{"formula": "β-Si3N4", "case": "point defect B_Si, charge state -1, Cs symmetry", "xc": "PBEsol at r²SCAN's lattice", "mean distance from B to 4 N neighbours (for the defect's B) [Å]": 1.608}